Sn4Si7Ge (space group No. 8)
functional: GFN1-xTB (tight binding)
polycrystalline longitudinal sound velocity: 5.185 km/s
polycrystalline transverse sound velocity: 2.620 km/s
Debye temperature (elastic): 297.9 K